[r²SCAN] TiNi14Si (space group P4/mmm): d ln M/d ln V = 1.54, bulk modulus of elasticity = 217 GPa
[r²SCAN] CaPtRhO6 (space group P-31c, #163): d ln M/d ln V = 0.01, bulk modulus of elasticity = 96.6 GPa
[r²SCAN] Ta2Co3Ir3 (space group Pmmm, #47): d ln M/d ln V = 3.79, bulk modulus of elasticity = 256 GPa
[r²SCAN] Ti6MoCo5 (space group Immm, #71): d ln M/d ln V = 2.64, bulk modulus of elasticity = 159 GPa
[r²SCAN] CuNi3S8 (space group R-3, #148): d ln M/d ln V = 0.59, bulk modulus of elasticity = 92.1 GPa
[r²SCAN] Mn2ZnN (space group Cmcm, #63): d ln M/d ln V = 0.88, bulk modulus of elasticity = 101 GPa
[r²SCAN] Fe4Pd5 (space group I4/mmm, #139): d ln M/d ln V = 0.30, bulk modulus of elasticity = 176 GPa
[r²SCAN] Ca3MnNb3N8 (space group R-3m, #166): d ln M/d ln V = 0.88, bulk modulus of elasticity = 182 GPa
[r²SCAN] TaCoP (space group Pnma, #62): d ln M/d ln V = 2.17, bulk modulus of elasticity = 264 GPa
[r²SCAN] TaCrPt6 (space group P4/mmm, #123): d ln M/d ln V = 0.30, bulk modulus of elasticity = 251 GPa
[r²SCAN] Sc6NiSi2 (space group P-62m, #189): d ln M/d ln V = -0.27, bulk modulus of elasticity = 83.8 GPa
[r²SCAN] GdCo2B2 (space group I4/mmm, #139): d ln M/d ln V = 0.08, bulk modulus of elasticity = 146 GPa